formula	space group	system	method	mean electron mass [m_e]
ZnSnGe2O7	C2	-	r2SCAN	0.28
Zn2GaAl3O8	Cm	+0.8% biaxial strain in the (100) plane	LDA	0.30